amorphous In-Ga-Zn oxide (In:Ga:Zn = 1:2:1), Zn atom (bonded to 4 O; 2.21 Å from the defect) at interstitial H (charge -1; as a hydroxyl; nearest metals Zn at 2.2 Å, Ga at 2.2 Å, In at 2.7 Å, Zn at 2.8 Å and Ga at 3.1 Å) / r2SCAN (remark: not checked against measurements; a learned potential made the glass; metals trap two of the electrons, and in HSE06 such forms are almost never as stable as charge +1; without the cell's charged background, about 0.2 eV higher per unit of positive charge; with the core hole its sign may differ) / initial-state Zn 1s binding-energy shift (relative to its element's mean in the defect-free film): -0.07 eV / initial-state Zn 1s binding-energy shift (relative to the same atom without the defect): 0.39 eV